DFT results

Within HSE, Sn5In2Ti4Ge in Cm, monoclinic is found to have a calculated VBM–CBM gap of 0.0 eV. Al2In5Sb7 in I-4m2, tetragonal was studied in GGA-PBEsol, where its atomic volume equals 33 A^3/atom. W6Cu7 in R-3m was studied in PET-OMat-S (machine-learned potential), where its lowest zone-center optical phonon frequency (negative if imaginary) equals 73.68 cm⁻¹. Zr2Ta3NbN2 in P4mm was studied in PET-OMat-S (machine-learned potential), where its lowest zone-center optical phonon frequency (negative if imaginary) equals 67.53 cm⁻¹. Within GGA-PBEsol, UAs2 in Pnma, orthorhombic is found to have a lattice constant a of 7.011 Å, a unit-cell parameter b of 3.821 Å, a lattice constant c of 9.247 Å, a theoretical density of 10.40 g/cm³, an average nearest-neighbour interatomic distance of 2.764 Å and a shortest As nearest-neighbour distance of 2.580 Å. GaCu2Y2 in Cmmm, orthorhombic was studied in GGA-PBEsol, where its formation energy from the elements equals -0.4 eV atom⁻¹. Within Stillinger-Weber (force field), Zn4S2SeTe in Ama2, orthorhombic is found to have an incompressibility of 86 GPa. InRhFeHf in P-42m, tetragonal was studied in SOGGA (remark: doubtful: it includes the strain energy of another functional's geometry), where its configurational energy (F-43m ordering taken as zero) equals -6.359 meV per atom.